DFT results

crystal; space group; method; ΔH_f [eV/atom]
Cr4CoAlB4; Pmm2; r2SCAN; -0.40